Within r²SCAN, LuFeGe2 (Cmcm) (-4.5% biaxial strain in the (001) plane) is found to have a longest distance from Lu to its first shell of neighbours of 3.418 Å and a strain normal to the (001) plane of 6.718 %. orthorhombic YLuO3 (Pnma) ((100) in-plane biaxial strain of +3%) was studied in r²SCAN, where its longest distance from Lu to its first shell of neighbours equals 2.334 Å and its strain normal to the (100) plane equals -1.952 %.